First-principles data

transition-state theory on r2SCAN+rVV10 (no better than guessing on published processes) run on bare Cu(111) versus amorphous SiO2 with 4.1 OH per nm², initial uptake of trichloro(cyclopentadienyl)hafnium after the inhibitor acetylacetone (enol) (100 Pa; a layer with a one-molecule gap in each cell wherever it stays), precursor at 10 Pa (remark: this method missed its lab check on sticking probabilities; first steps on ideal surfaces, not a film's selectivity; one patch of a glass that a learned potential made; the limits are for a further step that takes 1 s or no time; the slab has a lower form; this approach missed its lab check on selectivity; uptake on Cu(111) is rough; uptake on SiO2 may be too low) finished: lower limit of the common logarithm of the Cu(111)-to-SiO2 uptake-rate ratio at 150 °C = -2.7, lower limit of the common logarithm of the Cu(111)-to-SiO2 uptake-rate ratio at 250 °C = -4.4, lower limit of the common logarithm of the Cu(111)-to-SiO2 uptake-rate ratio at 350 °C = -5.5, maximum log10 ratio of uptake rates, Cu(111) over SiO2, at 150 °C (upper bound) = 1.2, maximum log10 ratio of uptake rates, Cu(111) over SiO2, at 250 °C (upper bound) = 2.2, maximum log10 ratio of uptake rates, Cu(111) over SiO2, at 350 °C (upper bound) = 2.8